1. La2Au2Al3 in C2/m: r²SCAN width of hyperbolic range 0.00 eV, mean interband ε2 from 800 to 2500 nm 44
2. Mg₂In₃Bi₂ in C2/m: r2SCAN+rVV10 width of hyperbolic range 0.00 eV, mean interband ε2 from 800 to 2500 nm 63
3. LaI₂ in I4/mmm: r2SCAN+rVV10 width of hyperbolic range 0.38 eV, mean interband ε2 from 800 to 2500 nm 4.1
4. Sc2TiGa9 in P4/mmm: r²SCAN width of hyperbolic range 0.00 eV, mean interband ε2 from 800 to 2500 nm 32